tetragonal zirconium dihydride (101) on an orthorhombic ruthenium diphosphide (010) substrate by r²SCAN+rVV10 with HSE06 band edges (remark: this method failed a lab check: a barrier's change between two metals on one substrate) => n-type barrier height -0.06 eV, p-type barrier height 1.10 eV
germanium(110) contacted by strontium monosilicide by r²SCAN with HSE06 band edges => n-type barrier height 0.76 eV, p-type barrier height -0.10 eV
D019 trititanium aluminide (10-10) on a monoclinic SrBi2O4(100) substrate by r²SCAN+rVV10 with HSE06 band edges (remark: this method failed a lab check: a barrier's change between two metals on one substrate) => n-type barrier height 0.73 eV, p-type barrier height 2.81 eV
a-Ta0.6La0.4O2.1 on a gallium nitride substrate by r²SCAN with hybrid band edges (remark: a learned potential made the glass; this method failed a lab check: barrier for electrons) => conduction-edge offset (Ta0.6La0.4O2.1 relative to GaN) 1.699 eV
tetragonal niobium phosphide (101) on a rhombohedral indium fluoride (01-12) substrate by r²SCAN+rVV10 with HSE06 band edges (remark: this method failed a lab check: a barrier's change between two metals on one substrate) => n-type barrier height 0.70 eV, p-type barrier height 5.74 eV
boron phosphide (001) contacted by dinickel silicide by r²SCAN with HSE06 band edges (remark: this method failed a lab check: a barrier's change between two contacts on one III–V crystal; this method failed a lab check: a barrier's change between two nitrides or other such compounds on Si or Ge) => n-type barrier height 1.42 eV, p-type barrier height 0.53 eV
Im-3m Fe(110) on I-42d AgAlTe2(110) by r²SCAN+rVV10 with HSE06 band edges (remark: this method failed a lab check: a barrier's change between two metals on one substrate) => n-type barrier height 0.81 eV, p-type barrier height 1.15 eV
Fm-3m ScAs(100) on Pnma SrTa2O6(100) by r²SCAN+rVV10 with HSE06 band edges (remark: this method failed a lab check: a barrier's change between two metals on one substrate) => n-type barrier height 0.23 eV, p-type barrier height 4.57 eV
Al3Sc(111) on SiO2(001) (α-cristobalite structure) by r²SCAN+rVV10 with HSE06 band edges => n-type barrier height 2.73 eV
LaPt2 on 4H-SiC(000-1) by r²SCAN with HSE06 band edges (remark: this method failed its lab check) => n-type barrier height 0.66 eV, p-type barrier height 2.47 eV
P63/mmc Zr(10-10) on Pnma YCrO3(110) by r²SCAN+rVV10 with HSE06 band edges (remark: this method failed a lab check: a barrier's change between two metals on one substrate) => n-type barrier height 1.16 eV, p-type barrier height 3.27 eV
cubic ZrRu(110) on a trigonal zirconium diselenide (0001) substrate by r²SCAN+rVV10 with HSE06 band edges (remark: this method failed a lab check: a barrier's change between two metals on one substrate) => n-type barrier height 0.14 eV, p-type barrier height 0.70 eV
InAlP2(001) contacted by Pt3Sn by r²SCAN with HSE06 band edges (remark: this method failed its lab check) => n-type barrier height 1.19 eV, p-type barrier height 1.04 eV
Ti5Ge3 on AlSb(001) by r²SCAN with HSE06 band edges (remark: this method failed a lab check: a barrier's change between two contacts on one III–V crystal; this method failed a lab check: a barrier's change between two nitrides or other such compounds on Si or Ge) => n-type barrier height 0.88 eV, p-type barrier height 0.69 eV
tetragonal niobium phosphide (103) on a tetragonal PrSF(001) substrate by r²SCAN+rVV10 with HSE06 band edges (remark: this method failed a lab check: a barrier's change between two metals on one substrate; 4f levels left out) => n-type barrier height -0.08 eV, p-type barrier height 2.16 eV
cubic Mo3Ga(110) on a rhombohedral rhodium trifluoride (10-14) substrate by r²SCAN+rVV10 with HSE06 band edges (remark: this method failed a lab check: a barrier's change between two metals on one substrate) => n-type barrier height 1.44 eV, p-type barrier height 1.76 eV
ζ-Fe2N-type divanadium carbide (010) on a rhombohedral MgAl2Se4(0001) substrate by r²SCAN+rVV10 with HSE06 band edges (remark: this method failed a lab check: a barrier's change between two metals on one substrate) => n-type barrier height -0.22 eV, p-type barrier height 2.18 eV
tetragonal PaAs2(001) on a tetragonal lanthanum oxychloride (001) substrate by r²SCAN+rVV10 with HSE06 band edges (remark: this method failed a lab check: a barrier's change between two metals on one substrate) => n-type barrier height 2.09 eV, p-type barrier height 3.52 eV
NiGe(001)/Ge(001) interface with Al substituted for Ge, 1.03×10¹⁴ cm⁻² by HSE06 (remark: the Fermi level reaches a band edge; this method puts another site lower; an idealized interface; the same calculation in r2SCAN failed its lab check) => n-type SBH 0.72 eV, barrier height for hole injection from the contact 0.02 eV
titanium disilicide (001) [Fddd] on a cubic cesium hexachloroplumbate(IV) (111) substrate by r²SCAN+rVV10 with HSE06 band edges (remark: this method failed a lab check: a barrier's change between two metals on one substrate) => n-type barrier height -0.30 eV, p-type barrier height 2.72 eV
silicon(111) contacted by nickel disilicide, with segregated Mo by r²SCAN with HSE06 band edges (remark: this method failed its lab check) => n-type barrier height 0.62 eV, p-type barrier height 0.50 eV
L12-ordered CuAu3(110) on a pyrochlore-type lanthanum zirconate (110) substrate by r²SCAN+rVV10 with HSE06 band edges (remark: this method failed a lab check: a barrier's change between two metals on one substrate) => n-type barrier height 2.19 eV, p-type barrier height 3.36 eV
Fm-3m TiN(100) on R-3m RbSmO2(0001) by r²SCAN+rVV10 with HSE06 band edges (remark: this method failed a lab check: a barrier's change between two metals on one substrate; 4f levels left out) => n-type barrier height 4.16 eV, p-type barrier height 0.73 eV
hexagonal lanthanum(0001) on a trigonal hafnium disulfide (0001) substrate by r²SCAN+rVV10 with HSE06 band edges (remark: this method failed a lab check: a barrier's change between two metals on one substrate) => n-type barrier height 0.21 eV, p-type barrier height 1.63 eV
I4/mcm Mo2B(101) on P3121 Te(10-10) by r²SCAN+rVV10 with HSE06 band edges (remark: this method failed a lab check: a barrier's change between two metals on one substrate) => n-type barrier height 0.33 eV, p-type barrier height 0.09 eV
AlGaSb2(001) contacted by Au2Ga by r²SCAN with HSE06 band edges (remark: this method failed its lab check) => n-type barrier height 0.60 eV, p-type barrier height 0.25 eV
CsCl-type YAg(111) on a hexagonal molybdenum diselenide (0001) substrate by r²SCAN+rVV10 with HSE06 band edges (remark: this method failed a lab check: a barrier's change between two metals on one substrate) => n-type barrier height 0.48 eV, p-type barrier height 0.92 eV
P63/mcm Hf5Ge3(10-10) on P63/mmc WSe2(0001) by r²SCAN+rVV10 with HSE06 band edges (remark: this method failed a lab check: a barrier's change between two metals on one substrate) => n-type barrier height 0.49 eV, p-type barrier height 0.92 eV
Mo3S4 on Si(001) by r²SCAN with HSE06 band edges (remark: this method failed its lab check) => n-type barrier height 0.45 eV, p-type barrier height 0.67 eV
a-Nb0.9Sr0.1O2.35 on a gallium nitride substrate by r²SCAN with hybrid band edges (remark: a learned potential made the glass; this method failed a lab check: barrier for electrons) => conduction-edge offset (Nb0.9Sr0.1O2.35 relative to GaN) 0.774 eV
amorphous Al0.9Si0.1O1.13N0.28 on GaN by r²SCAN with hybrid band edges (remark: a learned potential made the glass; this method failed a lab check: barrier for electrons) => conduction-edge offset (Al0.9Si0.1O1.13N0.28 relative to GaN) 2.306 eV
a-Nb0.6Ta0.4O2.5 on a germanium substrate by r²SCAN with hybrid band edges (remark: a learned potential made the glass; this method failed its lab check) => conduction-edge offset (Nb0.6Ta0.4O2.5 relative to Ge) 1.093 eV, valence-edge offset (hole barrier) 3.344 eV